DFT results

At the CCSD(T)//ωB97X-D3(BJ) level, electron-impact dissociative attachment of SiFClI gas forming SiFCl and I⁻ (remark: not checked against measurements) shows a thermochemical threshold energy at 0 K of -1.74 eV. At the ωB97M-V//ωB97X-D3(BJ) level, the gas-phase ion-pair formation e⁻ + AlH2(NEt2) → AlH2⁻ + NEt2⁺ (rearranged) + e⁻ (remark: not checked against measurements) shows a thermochemical threshold energy at 0 K of 8.04 eV. According to r2SCAN-D4//ωB97X-D3(BJ), dissociative electron ionisation of isolated GaCl2(OH2) (products: GaCl2, H2O⁺, 2 e⁻) (remark: not checked against measurements) has a thermochemical threshold energy at 0 K of 12.99 eV. According to PBE0-D3(BJ)//ωB97X-D3(BJ), H⁻ formation from gaseous ZnH(CF3) by electron-induced ion-pair dissociation, leaving Zn(CF3)⁺ (remark: not checked against measurements) has a thermochemical threshold energy at 0 K of 10.77 eV. According to ωB97M-V//ωB97X-D3(BJ), dissociative electron attachment to gas-phase VO(NH2) forming NH2⁻ and VO (remark: not checked against measurements) has a thermochemical threshold energy at 0 K of 2.76 eV. According to r2SCAN-D4//ωB97X-D3(BJ), the gas-phase ion-pair formation e⁻ + In(vinyl)2 → In(vinyl)⁺ + C2H3⁻ + e⁻ (remark: not checked against measurements) has a thermochemical threshold energy at 0 K of 8.24 eV. At the PBE0-D3(BJ)//ωB97X-D3(BJ) level, the gas-phase dissociative ionization e⁻ + Hf(MeCp)Me → HfMe + MeCp⁺ + 2 e⁻ (remark: not checked against measurements; a ground state's spin is unsure) shows a thermochemical threshold energy at 0 K of 12.22 eV. According to r2SCAN-D4//ωB97X-D3(BJ), the reaction TaF2(OH)(g) + e⁻ → TaF(OH)⁺(g) + F(g) + 2e⁻ (remark: not checked against measurements) has a thermochemical threshold energy at 0 K of 13.83 eV.